Simulation summary

compound; space group; functional; remark; energy measured from that of the P4/mmm ordering with an unlike-pair fraction of 0% [meV atom⁻¹]
MnFe6Co; I4/mmm; revPBE; doubtful: it includes the strain energy of another functional's geometry; 9.540